Within DFT (LDA), Hf3S3Te2Se (C2/m) is found to have a density of states within about 0.4 eV of the Fermi level of 0.233 states/eV per atom.
As measured, bulk GaN (zincblende, F-43m) has a band gap of 3.3 eV (0 K, direct). Within DFT-PBE, the (110) surface of zinc-blende GaN (F-43m) (11.3 Å film) is found to have a calculated band gap of 1.41 eV.
TiAl3O6 (R3) was studied in DFT-PBEsol, where its volume equals 9.1 Å³ per atom.
A sheet of α-titanium(III) chloride (2 layers) was studied in DFT (LDA), where its density of states within about 0.2 eV of the Fermi level equals 0.678 states/eV per atom, its spin polarisation near the Fermi level equals 98.49 % and its largest spin moment on one atom equals 0.735 μB.